{"formula": "α-cristobalite SiO₂(101) with 4.9 single Si-OH groups per nm²", "case": "etch step (*O)2ZrF2 + HF(g) → (*O)ZrF3···*OH (HF adding across the Zr-O back bond; once the site has reacted with 1 HF; Zr in place of the reacting Si atom; the site also has a dative bond to *OH), surface unit cell of 1.63 nm²", "xc": "r2SCAN+rVV10", "remark": "not checked against measurements", "pre-reaction adsorption energy, negative for a bound state [eV]": -0.73, "reaction energy ΔE_r from the isolated reactants to the product [eV]": -0.80, "ΔE (separated reactants → product, best site) [eV]": -0.89}
{"formula": "F/Si(100)-(2×1) with F-Si-Si-F dimers", "case": "etch step (*Ge)(*Si)(*SiF)SiF + HF(g) → (*Ge)(*SiF)SiF2 + *SiH (HF breaking the Si-Si back bond; Ge in place of one of the site's Si neighbours), 1.18 nm² supercell", "xc": "RPBE//r2SCAN+rVV10", "remark": "not checked against measurements", "pre-reaction adsorption energy (negative = favorable) [eV]": -0.01, "energy of the product state with respect to the non-interacting reactants [eV]": -0.31}